Computed values

formula & symmetry & case & theory & remark & result \\
\hline
ZrRuIn(010) surface & Cmcm & 11.8 Å thin film & r²SCAN+SOC & doubtful: it includes the strain energy of another functional's geometry & surface formation energy 0.91 J m-2 \\
γ-VH2 & Fm-3m & neutral H vacancy, 24-atom cell, V-rich & SevenNet-l3i5 (machine-learned potential) & - & energy of formation 0.32 eV \\
RbKSn$_{2}$Bi$_{2}$ & P3m1 & Te$_{\mathrm{Bi}}$ center (site 2 of 2), 1 in every 8 substituted & r²SCAN+SOC & doubtful & ΔE$_{sub}$ -0.22 eV \\
Sc$_{2}$Pd$_{5}$Au$_{5}$ & C2/m & Cu$_{\mathrm{Au}}$ center (next to 4 Au, 6 Pd and 2 Sc), 1 in every 15 substituted & MS-PBEl & - & density of electronic states g(E) within roughly 0.4 eV on either side of the Fermi level 0.318 states/eV per atom \\
Cl₈F₄KRb₃ & No. 139 & - & LDA & - & conduction-band effective mass 0.57 m0 \\
Ti$_{5}$Si$_{3}$ & I4/mcm & - & HSE06 & - & density of electronic states g(E) within roughly 0.4 eV on either side of the Fermi level 0.752 states/eV per atom \\
Nb5Mo4 & P-3m1 & - & BEEF-vdW & - & density of electronic states g(E) within roughly 0.2 eV on either side of the Fermi level 0.638 states/eV per atom \\
Co$_{2}$NiAl$_{3}$(11$\bar{2}$0) surface & P3m1 & 6.7 Å thin film & PBEsol & - & total magnetic moment per atom 0.44 μB/atom \\
Ti$_{2}$RhN(11$\bar{2}$0) surface & R$\bar{3}$m & 8.7 Å thin film & BEEF-vdW & - & density of electronic states g(E) within roughly 0.2 eV on either side of the Fermi level 0.871 states/eV per atom \\
grossite (CaAl$_{4}$O$_{7}$) & - & C$_{\mathrm{O}}$ center (site 1 of 4), 1 in every 28 substituted & PBEsol & - & ΔE$_{sub}$ 9.00 eV \\
Ag2SiTe3 & Cc & (010) surface, 19.9 Å film & HISS+SOC & - & electron affinity χ 4.37 eV \\
PtNi2Cu5 & I4/mmm & (100) surface, 5.4 Å film & HISS & doubtful: it includes the strain energy of another functional's geometry & surface formation energy 0.92 J m-2 \\
NaCuMnSe$_{2}$ & Cm & - & PBEsol & doubtful: it relaxed to a cell whose proportions differ from the given one's by over 8% & maximum spin magnetic moment on a single atom 3.896 Bohr magnetons \\
CoAl$_{11}$ & P$\bar{3}$m1 & Pt$_{\mathrm{Co}}$ center, 1 in every 4 substituted & HSE06 & - & density of electronic states g(E) within roughly 0.4 eV on either side of the Fermi level 0.341 states/eV per atom; spin polarization near the Fermi level -0.25 %; maximum spin magnetic moment on a single atom 1.465 Bohr magnetons \\
InGa$_{2}$B$_{2}$Sb$_{5}$ & Cm & neutral Sb$_{\mathrm{B}}$ center (site 2 of 2), relative to the pure elements, supercell of 30 atoms & r2SCAN & doubtful: it includes the strain energy of another functional's geometry & energy of formation 0.03 eV \\
MgZn$_{2}$N$_{2}$(10$\bar{1}$1) surface & P$\bar{3}$m1 & 5.1 Å thin film & optPBE-vdW & doubtful: it includes the strain energy of another functional's geometry & surface formation energy 0.93 J m-2 \\